DFT results

PET-MAD-S 1.6 (machine-learned potential) predicts that a potassium dopant on a barium site in BaMnAl<sub>3</sub> in Pm-3m (1 of 8 replaced) has a substitution energy of 1.33 eV.
HSE predicts that a slab model of the (11-20) surface of KIrF<sub>6</sub> (around 8 Å in thickness, indices relative to the ordered structure's axes, outermost F exchanged for Cl) has a largest spin moment on one atom of 1.259 μB.
GGA-PBEsol gives the (110) surface of SrCa<sub>2</sub>Au in P4mm (d<sub>slab</sub> = 8.0 Å) a work function of 2.74 eV.
GGA-PBEsol gives a neutral vacant vanadium site (6-fold site) in VTaC<sub>2</sub> in P3 (simulation box of 36 atoms) a density of states within about 0.4 eV of the Fermi level of 0.415 states/eV per atom.
r²SCAN predicts that trigonal Ti<sub>2</sub>C in R-3m has a lattice constant a of 3.079 Å and a lattice constant c of 14.46 Å.
PET-OMat-S (machine-learned potential) gives a bismuth dopant on a cadmium site in rock-salt CdSe (1 of 16 replaced) a substitution energy of 0.19 eV.
GGA-PBEsol gives CuCd2GaTeS3 in Cm a formation energy of -0.49 eV per atom.
GGA-PBEsol gives a nickel dopant on a copper site in BaCuSn in P-6m2 (1 of 8 replaced) a density of states within about 0.4 eV of the Fermi level of 0.772 states/eV per atom.
r²SCAN predicts that the (11-20) surface of Mg<sub>4</sub>PtSi<sub>2</sub> in R-3m (d<sub>slab</sub> = 6.6 Å) has a mean distance to the nearest neighbour of 2.531 Å, a distance between the film's outermost nuclei of 4.562 Å and a shortest distance between two atoms of 2.358 Å.
GGA-PBEsol gives IrBiS in Pca21 a transverse speed of sound in a polycrystal of 2.540 km/s and an elastic Debye temperature of 313.6 K.
r2SCAN+D3(BJ) predicts that a neutral Al-on-As antisite (site 2 of 6) in InGaAl4As6 in P3m1 (48-atom cell) (remark: doubtful) has a net spin moment of the cell of 0.189 μB and a largest spin moment on one atom of 0.030 μB.
WC predicts that In<sub>2</sub>SnMoO<sub>8</sub> in Cmmm has a volume of 12.6 Å³ per atom.